First-principles data

formula, symmetry, system, functional, remark, substitution energy [eV]
indium aluminum oxide (InAlO2), "R-3m, #166", "germanium substituting for aluminum (GeAl), 1/7 substitution", revTPSS, doubtful: it includes the strain energy of another functional's geometry, 3.81
Cd2Zn2SeTe3, "P-4m2, #115", "chlorine substituting for tellurium (ClTe) (next to 2 Cd and 2 Zn), 1/12 substitution", SevenNet-l3i5+D3(BJ) (machine-learned potential), -, -0.56
IrNi2, I4/mmm, "Pt substituting for Ni, 1 in 18", HSE06 hybrid DFT, -, -0.17
A15 triniobium aluminide, -, "zinc substituting for niobium (ZnNb), 1/24 substitution", HSE06 hybrid DFT, -, -0.32
Hf2Sb, I4/mmm, "Bi substituting for Sb, 1 in 16", r2SCAN meta-GGA, -, 0.87
MnRhP, P31m, "Cu substituting for Rh, 1 in 9", r2SCAN meta-GGA, -, 1.43
lithium triniobate, "P21/m, #11", "zinc substituting for lithium (ZnLi), 1/4 substitution", r2SCAN+D3(BJ)-ATM, -, 2.49
lanthanum palladium gallium silicide (La2Pd4Ga3Si), "C222, #21", "mercury substituting for gallium (HgGa) (4-fold site), 1/9 substitution", SCAN+rVV10, doubtful: it includes the strain energy of another functional's geometry, 1.15
delta′-dititanium nitride, "I41/amd, #141", "sulfur substituting for nitrogen (SN), 1/10 substitution", PET-MAD-S 1.6 (machine-learned potential), -, 2.56
orthorhombic mercuric oxide, -, "cadmium substituting for mercury (CdHg), 1/16 substitution", r2SCAN+D3(BJ), -, -1.30
plattnerite (lead dioxide), -, "sulfur substituting for oxygen (SO), 1/16 substitution", LAK, doubtful: it includes the strain energy of another functional's geometry, 2.47
intermetallic Au7Cu2, "P-31m, #162", "platinum substituting for gold (PtAu) (next to 6 Au and 6 Cu), 1/21 substitution", r2SCAN meta-GGA, doubtful, -0.23
GaBPAs, R3m, "Sn substituting for Ga, under -1.2% of biaxial strain in the (0001) plane (on the ordered crystal's own axes), 1 in 7", BEEF-vdW, doubtful, 2.17
Cd4Hg2Se5Te, "P3m1, #156", "gallium substituting for mercury (GaHg) (site 2 of 2), 1/6 substitution", HSE06 hybrid DFT, doubtful: it includes the strain energy of another functional's geometry, -0.19
Cd2Hg3S3Se2, "Imm2, #44", "arsenic substituting for selenium (AsSe) (site 2 of 2), 1/6 substitution", DFT (PBEsol), -, 1.65
Hf3Sn2S3Se7, "P3m1, #156", "antimony substituting for sulfur (SbS) (site 2 of 3), 1/9 substitution", BEEF-vdW, doubtful: it includes the strain energy of another functional's geometry, 3.26
MgPb4S2Se3, Cm, "Sb substituting for Pb (site 4 of 4), 1 in 12", r2SCAN meta-GGA, -, 1.82
V2TiMoO8, Cmm2, "S substituting for O (site 3 of 4), 1 in 16", HSE06 hybrid DFT, doubtful: it includes the strain energy of another functional's geometry, 3.63
Rb3SbF6, "R3, #146", "tin substituting for antimony (SnSb), 1/4 substitution", AM05, doubtful: it includes the strain energy of another functional's geometry, 0.09
Nb5Se4, I4/m, "Rh substituting for Nb (12-fold site), 1 in 15", DFT (PBEsol), -, 0.33
yttrium platinum silicide (Y2PtSi3), "P6/mmm, #191", "titanium substituting for yttrium (TiY) (next to 12 Si), 1/8 substitution", DFT-LDA, doubtful: it includes the strain energy of another functional's geometry, 2.14
L12 TaRh3, Pm-3m, "Bi substituting for Ta, 1 in 8", DFT (PBEsol), -, 2.49
gallium aluminum antimonide (GaAlSb2), "I-42d, #122", "boron substituting for aluminum (BAl), 1/10 substitution", HSE06 hybrid DFT, doubtful: it includes the strain energy of another functional's geometry, 1.97
Rb2NaAsF6, "Fm-3m, #225", "magnesium substituting for sodium (MgNa), 1/4 substitution", r2SCAN meta-GGA, -, 0.35
Ca3Pt3Cu, Cmcm, "Au substituting for Cu, 1 in 6", HSE06 hybrid DFT, doubtful: it includes the strain energy of another functional's geometry, -0.32
Sr2Bi2O7, Imma, "Ba substituting for Sr (site 1 of 2), 1 in 8", mBEEF, doubtful: it includes the strain energy of another functional's geometry, 0.40
FeCo2NiB4, Pm, "Ga substituting for B (site 3 of 4), 1 in 16", HSE06 hybrid DFT, -, 2.89
intermetallic La2PtPd3Al4, "P-4m2, #115", "nickel substituting for aluminum (NiAl) (site 2 of 3), 1/16 substitution", PET-OMat-S (machine-learned potential), -, 1.14
silver gallium selenide (AgGa2Se4), "I-4, #82", "germanium substituting for gallium (GeGa) (site 1 of 2), 1/10 substitution", r2SCAN meta-GGA, doubtful: it relaxed to a cell whose proportions differ from the given one's by over 8%, 0.21
barium iridium oxide (Ba2IrO4), "I4/mmm, #139", "lutetium substituting for barium (LuBa), 1/10 substitution", r2SCAN meta-GGA, -, -1.11
kesterite copper zinc germanium sulfide, -, "selenium substituting for copper (SeCu) (site 2 of 2), 1/8 substitution", DFT (PBEsol), "doubtful: the cells may differ in a second way, such as a distortion that only some of them made, so their differences needn't come from the stated change", 2.69
scandium gallium aluminum nitride (Sc2GaAlN4), "Pm, #6", "cadmium substituting for gallium (CdGa), 1/4 substitution", DFT (PBEsol), -, 3.37